{"compound": "MnPt5", "space_group": "#123", "method": "DFT-r2SCAN", "average volume per atom [Å³ per atom]": 15.1}